DFT results

Q: What does PBEsol give for the (1 1 0) surface plane of orthorhombic NiGe (space group Pnma) (d_slab = 7.2 Å)?
A: The N(E) within ~0.2 eV of EF is 0.549 states/eV per atom.

Q: What does HISS+SOC give for the (11-20) surface plane of BaLa3 (space group R-3m) (d_slab = 11.2 Å)?
A: The N(E) within ~0.2 eV of EF is 1.321 states/eV per atom.

Q: What does PBEsol give for VPtB (space group Cmcm)?
A: The N(E) within ~0.2 eV of EF is 0.573 states/eV per atom, the VRH shear modulus G is 101.2 GPa, the Young's modulus (Voigt–Reuss–Hill average) is 269.6 GPa, the Poisson's ratio (Hill) is 0.333, the polycrystalline longitudinal sound velocity is 5.593 km/s and the vt (polycrystal) is 2.801 km/s.

Q: What does r²SCAN give for Rh5Sn (space group C2/m)?
A: The N(E) within ~0.2 eV of EF is 1.286 states/eV per atom.

Q: What does PBEsol give for the (1 0 0) surface plane of ZrCoGe (space group P4/nmm) (d_slab = 3.8 Å)?
A: The N(E) within ~0.2 eV of EF is 0.911 states/eV per atom.

Q: What does rev-vdW-DF2 give for the (1 0 1) surface plane of Nb2VSi2 (space group P4/mbm) (d_slab = 12.4 Å)?
A: The N(E) within ~0.2 eV of EF is 0.698 states/eV per atom.

Task: estimate the LDA result for the (1 0 0) surface plane of CaIrCoSi2 (space group I-4m2) (d_slab = 7.9 Å).
Answer: N(E) within ~0.2 eV of EF 0.516 states/eV per atom

Task: estimate the optB86b-vdW result for the (1 1 0) surface plane of TiPdZnAl (space group F-43m) (d_slab = 8.7 Å).
Answer: N(E) within ~0.2 eV of EF 0.500 states/eV per atom

Q: What does HSE06 give for the (1 0 0) surface plane of CuBiO3 (space group Pnma) (d_slab = 9.9 Å)?
A: The N(E) within ~0.2 eV of EF is 0.303 states/eV per atom.

Task: estimate the HSE06 result for a (100) film of ZrNb2C2 (about 10 Å thick (on the ordered crystal's own axes), with Ge for the outermost C).
Answer: N(E) within ~0.2 eV of EF 0.339 states/eV per atom

Task: estimate the PBEsol result for Y2Cu2Ga (space group Cmmm).
Answer: N(E) within ~0.2 eV of EF 0.704 states/eV per atom

Q: What does r²SCAN give for the (1 0 0) surface plane of Ta4Nb5 (space group I4/mmm) (d_slab = 14.7 Å)?
A: The N(E) within ~0.2 eV of EF is 0.965 states/eV per atom.

Q: What does PBEsol give for a (001) slab of Y5GeTe4 (~9 Å thick, outermost Y replaced by Lu)?
A: The N(E) within ~0.2 eV of EF is 0.440 states/eV per atom.

Q: What does vdW-DF give for the (1 1 0) surface plane of La2CoPtGe4 (space group Amm2) (d_slab = 6.1 Å)?
A: The N(E) within ~0.2 eV of EF is 0.550 states/eV per atom.

Task: estimate the SG4 result for VWAsP (space group Pmn21).
Answer: N(E) within ~0.2 eV of EF 0.603 states/eV per atom

Task: estimate the LDA result for the (010) surface of Sc5ZrN6 (space group C2/m) (4.8 Å film).
Answer: N(E) within ~0.2 eV of EF 0.263 states/eV per atom

Q: What does r²SCAN give for Ca3PdCu (space group P21/m)?
A: The N(E) within ~0.2 eV of EF is 0.447 states/eV per atom.

Q: What does r2SCAN+D3(BJ) give for the (100) surface of Y3Pd2 (space group P4/mbm) (11.5 Å film)?
A: The N(E) within ~0.2 eV of EF is 0.932 states/eV per atom.

Q: What does LDA give for the (1 0 0) surface plane of UBi2 (space group P4/nmm) (d_slab = 4.4 Å) (remark: not the ground state)?
A: The N(E) within ~0.2 eV of EF is 3.732 states/eV per atom, the spin polarisation in the vicinity of the Fermi level is 90.37 % and the largest on-site spin moment is 1.939 μB.

Task: estimate the r2SCAN+D3(BJ) result for a 2D slab of Cr2Te2BrI (space group Pmm2) (1-layer-thick film).
Answer: N(E) within ~0.2 eV of EF 0.191 states/eV per atom, spin polarisation in the vicinity of the Fermi level 70.19 % and largest on-site spin moment 3.258 μB

Task: estimate the HSE06 result for Rh5InAl4 (space group P4/mmm).
Answer: N(E) within ~0.2 eV of EF 0.215 states/eV per atom

Q: What does r²SCAN give for the (1 0 0) surface plane of TiTaCu (space group P4/nmm) (d_slab = 6.4 Å)?
A: The N(E) within ~0.2 eV of EF is 0.935 states/eV per atom.

Task: estimate the HSE06 result for the (100) surface of ScZr2Ni2 (space group P4/mbm) (14.5 Å film).
Answer: N(E) within ~0.2 eV of EF 0.626 states/eV per atom

Task: estimate the r2SCAN+SOC result for the (1 0 0) surface plane of Ta2NbMo5 (space group I4/mmm) (d_slab = 11.2 Å).
Answer: N(E) within ~0.2 eV of EF 0.708 states/eV per atom

Task: estimate the HSE06 result for the (010) surface of PtPd5Cu6 (space group Cmmm) (6.3 Å film).
Answer: N(E) within ~0.2 eV of EF 0.308 states/eV per atom

Task: estimate the PBEsol result for the (1 1 0) surface plane of MoCo8 (space group I4/mmm) (d_slab = 15.8 Å).
Answer: N(E) within ~0.2 eV of EF 1.303 states/eV per atom, spin polarisation in the vicinity of the Fermi level -56.00 % and largest on-site spin moment 1.492 μB

Q: What does HSE06 give for the (1 0 0) surface plane of BaIr2As2 (space group I4/mmm) (d_slab = 6.1 Å)?
A: The N(E) within ~0.2 eV of EF is 0.285 states/eV per atom.

Q: What does HSE06 give for CrAl (space group P4/nmm)?
A: The N(E) within ~0.2 eV of EF is 0.289 states/eV per atom and the Fermi velocity averaged over the Fermi surface is 5.057 10⁵ m/s.

Q: What does PBEsol give for La2CoAg (space group P21/m)?
A: The N(E) within ~0.2 eV of EF is 0.748 states/eV per atom.

Q: What does HISS give for the (0 0 1) surface plane of NpSi (space group Cmcm) (d_slab = 17.0 Å)?
A: The N(E) within ~0.2 eV of EF is 0.469 states/eV per atom.

Task: estimate the vdW-DF3-opt2 result for the (001) surface of Co4CuSe8 (space group F-43m) (4.9 Å film).
Answer: N(E) within ~0.2 eV of EF 0.895 states/eV per atom

Q: What does HSE06 give for the (1 0 0) surface plane of Ti2Ni2Al (space group P4/mbm) (d_slab = 13.4 Å)?
A: The N(E) within ~0.2 eV of EF is 0.572 states/eV per atom.